According to DFT-PBE, intermetallic Sc2IrIn [Fm-3m, #225] has a net magnetic moment μ of 0.00 μB/atom.